First-principles data

Calculations on Ga4Sn3GeSe4 in Cm with r²SCAN+D3(BJ) (remark: doubtful: it includes the strain energy of another functional's geometry) yield an E_mix (ref. GaGeSe and GaSnSe, both R-3m) of 4.982 meV per atom.
Calculations on Ga2SnGeSe2 in Cm with optB86b-vdW (remark: doubtful: it includes the strain energy of another functional's geometry) yield an E_mix (ref. GaGeSe and GaSnSe, both R-3m) of 0.691 meV per atom.